{"formula": "TiTaRe2", "sg": "Fm-3m", "case": "neutral Re vacancy", "xc": "r2SCAN", "ΔM_tot per vacancy [μ_B]": 0.00}
{"formula": "orthorhombic TmNiSn", "sg": "Pnma", "xc": "r2SCAN+rVV10", "remark": "4f moments left out", "total magnetic moment per atom [μB/atom]": 0.0}